Simulation summary

[HSE06 with spin-orbit coupling] monoclinic K4Pd2PoSSe2 (Cm): HSE06+SOC band gap = 0.94 eV, HSE06 spin splitting at the valence band maximum = 297 meV, coefficient of the k-linear term in the valence-band-edge spin splitting calculated with HSE06 = 1.70 eV Å, HSE06 Rashba fraction of the VBM spin texture = 51 %, fraction of the valence-band-edge spin texture along a single axis (HSE06) = 100 %, HSE06-calculated overall uniaxial share of spin polarisation at the valence band edge = 100 %